{"formula": "LiNbO3", "sg": "P21/c", "xc": "r2SCAN shifted to the HSE06 gap", "refractive index at 589 nm for light polarized at 18° to a": 2.00, "index of refraction along b at a wavelength of 589 nm": 2.10, "principal index of refraction at λ = 589 nm with vibration direction 18° from c": 2.15, "expt.": "LiNbO3 (trigonal, R3c): refractive index = 2.229 (single crystal, at 1150 nm, in the basal plane)"}
{"formula": "ThCdAsN", "sg": "R-3m", "xc": "r2SCAN shifted to the HSE06 gap", "ordinary refractive index at 589 nm": 3.55, "index of refraction for c-polarized light (589 nm)": 3.90}
{"formula": "Ra3In2O5F2", "sg": "I4/mmm", "xc": "r2SCAN shifted to the HSE06 gap", "ordinary refractive index at 589 nm": 1.94, "index of refraction for c-polarized light (589 nm)": 1.90}
{"formula": "C16H18ClNO3", "sg": "P-1", "xc": "r2SCAN+rVV10 shifted to the HSE06 gap", "principal index of refraction at λ = 589 nm with vibration direction 46° from c": 1.65, "refractive index n at 40° from [010] (λ = 589 nm)": 1.89, "refractive index at 589 nm for light polarized at 42° to a": 3.80}
{"formula": "hexagonal Rb3Bi", "xc": "r2SCAN+rVV10 shifted to the HSE06 gap", "ordinary refractive index at 589 nm": 2.15, "index of refraction for c-polarized light (589 nm)": 2.36}
{"formula": "CsKHfO3", "sg": "Cmcm", "xc": "r2SCAN shifted to the HSE06 gap", "a-axis refractive index at 589 nm": 1.75, "index of refraction along b at a wavelength of 589 nm": 1.81, "index of refraction for c-polarized light (589 nm)": 1.80}
{"formula": "Al7Se10", "sg": "R32", "xc": "r2SCAN+rVV10 shifted to the HSE06 gap", "ordinary refractive index at 589 nm": 2.46, "index of refraction for c-polarized light (589 nm)": 2.47}
{"formula": "Na3Ag2Br5", "sg": "I4/mmm", "xc": "r2SCAN+rVV10 shifted to the HSE06 gap", "ordinary refractive index at 589 nm": 1.96, "index of refraction for c-polarized light (589 nm)": 1.95}